VASP (PBE) run on NV (charge state −1, cap/side/back = C/Ge/Sn) in zinc-blende SiC with strain components (0%, +2%, +2%) finished: axial zero-field splitting (ZFS) constant D = 1651 MHz, rhombic ZFS parameter = 21.5 MHz, isotropic ¹³C hyperfine coupling constant A_iso at C1 = 72.1 MHz, dipolar hf parameter b (¹³C, C1) = 19.4 MHz